## β-Si3N4, Fe_i center, charge 0, spin 1, about S6 symmetry, nucleus: Si with 4 N at 1.73 to 1.74 Å, 3.46 Å from the atom with the most spin, mean of 6 alike
HSE06 results
local spin population from Voronoi analysis: -0.004 electrons
s-orbital spin population in the atom's PAW sphere: -0.001 electrons

## monoclinic HfO2 (P2_1/c), H_i–O_i pair, charge 0, spin 1/2, about C1 symmetry, nucleus: Hf with 7 O at 2.03 to 2.26 Å, 2.19 Å from the atom with the most spin
r2SCAN on HSE06 geometries results
remark: this charge is never the stable one
local spin population from Voronoi analysis: -0.010 electrons

## diamond cubic Si (Fd-3m), Mn_Si center, charge -1, spin 2, about Cs symmetry, nucleus: Si with 3 Si at 2.32 to 2.36 Å and 1 Mn at 2.43 Å, 2.43 Å from the atom with the most spin, mean of 2 alike
r2SCAN on HSE06 geometries results
remark: may be spin-contaminated
local spin population from Voronoi analysis: -0.023 electrons

## HfSiO4 (I4_1/amd), N_O–Va_O pair, charge 0, spin 1/2, about Cs symmetry, nucleus: Si with 1 N at 1.63 Å and 2 O at 1.64 Å, with the most spin
PBEsol on HSE06 geometries results
remark: this charge is never the stable one
local spin population from Voronoi analysis: 0.424 electrons

## monoclinic ZrO2 (P21/c), Cu on Zr's site, charge +1, spin 1, about C1 symmetry, nucleus: Cu with 4 O at 1.80 to 1.84 Å, part of the defect, 1.84 Å from the atom with the most spin
PBEsol on HSE06 geometries results
remark: a lower, rearranged state exists
local spin population from Voronoi analysis: 0.053 electrons

## 4H-SiC, Si_C center, 4H polytype, charge +1, spin 1/2, on the quasi-cubic site of C, about C1 symmetry, nucleus: Si with 3 C at 1.85 to 1.88 Å and 1 Si at 2.20 Å, 2.2 Å from the atom with the most spin
HSE06 results
local spin population from Voronoi analysis: 0.081 electrons
s-orbital spin population in the atom's PAW sphere: 0.001 electrons
spin-up minus spin-down p occupation in the atom's PAW sphere: 0.039 electrons
atomic d spin population ρd (PAW sphere): 0.012 electrons

## rutile SnO2, Ga_Sn center, charge +1, spin 1, about C2v symmetry, nucleus: Sn with 6 O at 2.01 to 2.19 Å, 2.19 Å from the atom with the most spin, mean of 2 alike
HSE06 results
local spin population from Voronoi analysis: -0.006 electrons
s-orbital spin population in the atom's PAW sphere: -0.003 electrons
spin-up minus spin-down p occupation in the atom's PAW sphere: -0.006 electrons
atomic d spin population ρd (PAW sphere): -0.002 electrons
Nf↑ − Nf↓ in the atom's PAW sphere: 0.001 electrons

## ordered Hf0.5Zr0.5O2 (Pc), Ti_Hf center, polar orthorhombic phase, Hf and Zr in alternate (001) planes, charge -2, spin 1, about C1 symmetry, nucleus: Hf with 7 O at 2.06 to 2.23 Å, 3.46 Å from the atom with the most spin
DD-PBE0 on HSE06 geometries results
local spin population from Voronoi analysis: 0.008 electrons